gas-phase reaction RuCpEt(CO)2 + NH3 → RuEt(NH2)(CO)2 + CpH | ωB97M-V | size of the imaginary frequency along the reaction coordinate at the transition state 662 cm-1 | length of the N-H bond being cleaved at the first-order saddle point 1.567 Å | length of the Ru-C bond being cleaved at the first-order saddle point 3.178 Å | interatomic distance between carbon and hydrogen in the transition state, for the bond that forms 1.214 Å | interatomic distance between ruthenium and nitrogen in the transition state, for the bond that forms 2.104 Å